{"compound": "the gas-phase reaction Ti(CH2Ph)(NMe2)3 → Ti(NMe2)3 + CH2Ph", "method": "r2SCAN-D4//PBE0-D3(BJ)", "bond dissociation enthalpy, ΔH_298 [kJ/mol]": 234.3}
{"compound": "dissociative electron attachment to gas-phase NbF₅(C₂H₄) yielding F⁻ and NbF₄(C₂H₄)", "method": "ωB97M-V//ωB97X-D3(BJ)", "remark": "not checked against measurements", "Eth (thermochemical, 0 K) [eV]": 1.77}
{"compound": "(010) 180° domain wall in orthorhombic Pca21 HfO₂", "system": "with the tetragonal pattern reversed and the polar layers in register, which is locally Pbca, strained across the polar axis by -3% along a and 0% along b", "method": "r²SCAN", "remark": "not checked against measurements", "domain wall energy per unit area [mJ/m²]": -52.4, "barrier for the whole wall to move one step, with oxygen staying in its cation tetrahedron [mJ/m²]": 462.0, "ΔP across the wall (O staying in its cation tetrahedron) [μC/cm²]": 113.8}
{"compound": "dissociative electron attachment to gas-phase HOI yielding OH⁻ + I", "method": "r2SCAN-D4//ωB97X-D3(BJ)", "remark": "not checked against measurements", "Eth (thermochemical, 0 K) [eV]": 0.32}
{"compound": "transition state of the gas-phase ligand exchange Cu(dmap)2 + Si2H6 → CuH(dmap) + CH3N(CH3)CH2CH(CH3)OSiH2SiH3", "system": "doublet path; dmap: 1-dimethylamino-2-propoxide", "method": "ωB97X-D3(BJ)", "breaking copper–oxygen bond distance [Å]": 1.99, "Mayer bond order of the scissile copper–oxygen bond": 0.72, "breaking silicon–hydrogen bond distance [Å]": 1.62, "Mayer bond order of the scissile silicon–hydrogen bond": 0.63, "distance between the Cu and H atoms of the bond being made [Å]": 1.83, "forming-bond Cu-H Mayer BO": 0.32}
{"compound": "an extra Ga atom in porous organosilicate glass (SiCOH) with two methyl groups to three Si", "system": "charge 0, mean over cells' lowest sites", "method": "PBEsol on r2SCAN geometries", "remark": "not checked against measurements; the glass is a bond-switching model", "solution energy referenced to bulk Ga [eV]": 2.62, "formation energy with μ_Ga set to the energy of an isolated Ga atom [eV]": -0.45}
{"compound": "Sb⁻ + SiH₃ channel in DEA to Sb(SiH₃) in the gas phase", "method": "CCSD(T)//ωB97X-D3(BJ)", "remark": "not checked against measurements", "Eth (thermochemical, 0 K) [eV]": 1.08}
{"compound": "3R-MoS2", "space_group": "R3m", "system": "Y on Mo's site", "method": "DD-RSH-CAM + a hydrogenic model with r2SCAN's band mass", "remark": "the carriers may be the host's own; this method missed its lab check", "(0/1-) charge transition level above the VBM [eV]": 0.08, "(0/1-) charge transition level below the CBM [eV]": 1.30}
{"compound": "amorphous TiO2 with 4.1 OH per nm², carrying the product of O-H* + MoF6 → O-MoF5* + HF (with that O pulled off the surface in the product's settled form)", "system": "reaction MoOF5* + H2 → MoHOF4* + HF, 1.46 nm² cell, gas at 10 Pa", "method": "transition-state theory on rev-vdW-DF2//r2SCAN+rVV10", "remark": "not checked against measurements; one patch of a glass that a learned potential made; the adsorbed and transition states count from slightly different forms of the surface; the precursor's own reaction is doubtful; the reference surface relaxed to a lower form; the surface rearranged as it relaxed", "log10 of the site-normalized net reaction rate in s⁻¹ at 150 °C, with competing channels neglected": -15.7, "log10 of the site-normalized net reaction rate in s⁻¹ at 250 °C, with competing channels neglected": -12.2, "log10 of the site-normalized net reaction rate in s⁻¹ at 350 °C, with competing channels neglected": -9.8, "log10 of the site-normalized net reaction rate in s⁻¹ at 450 °C, with competing channels neglected": -8.0}
{"compound": "single-atom H adsorbate on free-standing puckered GeSe monolayer", "method": "HSE", "remark": "such sites, shapes and spins missed their lab check", "elevation of the hydrogen atom above the sheet's outer plane of atoms with charge 0 [Å]": 0.60, "Bader (QTAIM) charge of the H atom, q = 0 [e]": -0.31, "spin magnetic moment per supercell, charge state -1 [Bohr magnetons]": 0.0, "nearest-neighbour H–Ge distance in charge state -1 [Å]": 1.54, "Bader (QTAIM) charge of the H atom, q = -1 [e]": -0.31}
{"compound": "elementary reaction SiH₂I₂* → SiHI₂* + H* on Si-terminated MoSi₂(112) (tetragonal phase) at a preadsorbed Si coverage of 16.9 nm⁻²", "system": "1.24 nm² cell", "method": "RPBE//rev-vdW-DF2", "remark": "the surface itself rearranges; the layer rearranges into a lower form than its reference; the layer has a lower arrangement that the search missed; counts from the reactant's rearranged layer; a lower path, on which other bonds change too, may exist", "reverse barrier referenced to the products adsorbed separately [eV]": 1.59}
{"compound": "isolated neutral B–K diatomic system", "system": "lowest electronic state found, relative to the separate atoms", "method": "scalar-relativistic MP2", "remark": "not checked against measurements", "pair potential V(r) at r = 2.2 Å [eV]": -0.224}
{"compound": "singly charged NH₄ cation in the aqueous phase", "system": "singlet", "method": "B3LYP-D4/C-PCM with 12 explicit outer waters", "avg. no. of H-bonds donated to outer H₂O": 3.3, "mean count of accepted hydrogen bonds from outer-sphere water": 0.0}
{"compound": "SiO₂ (amorphous, dried, strained exposed Si, 1.4 free OH/nm²)", "system": "GeCl4 adsorbed, 1.45 nm² cell", "method": "ωB97M-V//r2SCAN+rVV10", "remark": "not checked against measurements; one patch of a glass that a learned potential made; the slab has a lower form", "molecular adsorption energy (negative if bound) [eV]": -0.63}
{"compound": "isolated neutral Cr–Sr diatomic system", "system": "lowest electronic state found, positive if the Sr end is positive", "method": "scalar-relativistic r2SCAN", "permanent dipole moment (PDM) at R = 2 Å [D]": 3.86, "permanent dipole moment (PDM) at R = 2.2 Å [D]": 3.27, "permanent dipole moment (PDM) at R = 2.4 Å [D]": 0.61, "permanent dipole moment (PDM) at R = 2.6 Å [D]": 0.59, "permanent dipole moment (PDM) at R = 2.8 Å [D]": 0.64}
{"compound": "amorphous indium gallium zinc oxide with an atomic ratio of In:Ga:Zn = 1:1:2", "system": "Zn atom (bonded to 4 O; 3.35 Å from the defect) at an O vacancy holding one H (charge +1; as H on metal; the missing O was bonded to 1 In and 2 Zn; nearest metals Zn at 1.8 Å, Zn at 1.9 Å, In at 2.8 Å, Zn at 2.8 Å and Zn at 3.3 Å)", "method": "HSE06 on r2SCAN geometries", "remark": "such values missed their lab check; a learned potential made the glass; the sign means little, as η is near 1", "zinc-67 quadrupolar coupling C_Q [MHz]": 13.9}
{"compound": "amorphous indium gallium zinc oxide with an atomic ratio of In:Ga:Zn = 2:1:1", "system": "O atom (bonded to 2 In and 1 Ga; 2.92 Å from the defect) at interstitial H (charge -1; as a hydroxyl; nearest metals Zn at 2.5 Å, Ga at 2.8 Å, In at 2.8 Å, In at 3.0 Å and In at 3.0 Å)", "method": "r²SCAN", "remark": "not checked against measurements; a learned potential made the glass; it may ionize in a larger cell; metals trap two of the electrons, and in HSE06 such forms are almost never as stable as charge +1; without the cell's charged background, about 0.2 eV higher per unit of positive charge; with the core hole its sign may differ", "ΔEB(O 1s, initial state) with respect to the pristine-film O average [eV]": -0.58, "defect-induced initial-state shift in the O 1s binding energy of the same atom [eV]": -0.05}
{"compound": "reaction Rh(C2H4)2(acac)* + H* → Rh(C2H4)2* + Hacac* on Rh(211)", "system": "Hacac: acetylacetone (enol), acac: acetylacetonate", "method": "harmonic transition-state theory on r2SCAN+rVV10//rev-vdW-DF2", "remark": "the same calculation in rev-vdW-DF2 missed its lab check on barriers; a pose with a barely broken bond is lower; only an estimate, as no saddle converged; the slab's lower magnetic state isn't used", "base-10 logarithm of the per-site reverse rate constant in s⁻¹ at 300 °C and unit coverages": -8.3}
{"compound": "Mo (110), bare", "system": "tetrakis(dimethylamido)molybdenum adsorbed on a full inhibitor layer of aniline (bound by aniline → C6H6N* + ½ H2; 2.6 per nm²), less one molecule per cell,, 1.54 nm² cell", "method": "r2SCAN+rVV10", "remark": "its electronic state is in doubt", "d_min(H_molecule–H_inhibitor) [Å]": 1.93, "h(Mo) of the precursor above the uppermost heavy atom of the unperturbed layer [Å]": 3.3, "net QTAIM (Bader) charge of the adsorbed species [e]": 0.11}
{"compound": "C", "space_group": "Fd-3m", "system": "interstitial Li, charge -1", "method": "HSE", "remark": "from a small supercell, whose images affect the defect strongly", "on-site force constant of Li along the softest direction [eV/Å²]": 18.5, "Li self-force constant in the principal direction of intermediate stiffness [eV/Å²]": 20.6, "largest eigenvalue of the on-site force-constant matrix of Li [eV/Å²]": 38.4}
{"compound": "single Fe adatom on free-standing monolayer h-BN with an H-terminated six-atom ring vacancy (6 rim atoms, one H each)", "method": "RPBE on r2SCAN+rVV10 geometries", "remark": "the same calculation in r2SCAN+rVV10 missed its lab check", "binding energy at the global-minimum site with respect to the free atom, positive if bound [eV]": 0.11, "energy of the most strongly bound site measured from the adatom state on the pristine sheet [eV]": -0.26}
{"compound": "the gas-phase dissociative electron attachment e⁻ + HfCl3(OiPr) → HfCl2(OiPr) + Cl⁻", "method": "PBE0-D3(BJ)//ωB97X-D3(BJ)", "remark": "not checked against measurements", "Eth (thermochemical, 0 K) [eV]": 1.73}
{"compound": "wurtzite ZnO with Ca on 41.7% of the cation sites", "system": "stress-free, one quasi-random Zn28Ca20O48 cell", "method": "r²SCAN", "remark": "not checked against measurements", "clamped static relative permittivity perpendicular to the c axis": 8.57, "εzz (static, z ∥ c) at constant strain": 12.17}
{"compound": "Al solute at the (20-21)[1-210] STGB in hcp Ru", "system": "substituting for Ru, 4.18 solute atoms per nm²", "method": "r2SCAN + Landauer transport", "remark": "this method missed its lab check on pure metals' clean boundaries; may not be converged", "increase in resistance-area product over the clean boundary [fΩ m²]": 0.28, "ASR (area-specific resistance) [fΩ m²]": 0.747, "mean reflection coefficient for electrons [%]": 52.9, "conductance per area from the Landauer formula [×10¹⁵ S/m²]": 0.7077}